Calculated properties

Crystal  Space group  Functional  Cell volume per atom [Å³/atom]
CdI2-type TiCl2  P-3m1  LDA  18.1